First-principles data

| compound | case | theory | remark | orders of magnitude by which uptake on W(110) is faster than on SiO2 at 250 °C |
|---|---|---|---|---|
| bare W(110) versus amorphous SiO2 with 4.1 OH per nm² | initial uptake of TaCl5 after the inhibitor (dimethylamino)trimethylsilane (100 Pa; a layer with a one-molecule gap in each cell wherever it stays), precursor at 10 Pa | transition-state theory on rev-vdW-DF2//r2SCAN+rVV10 (no better than guessing on published processes) | this method missed its lab check on sticking probabilities; first steps on ideal surfaces, not a film's selectivity; one patch of a glass that a learned potential made; the slab has a lower form; this approach missed its lab check on selectivity; uptake on W(110) may be too high | 6.1 |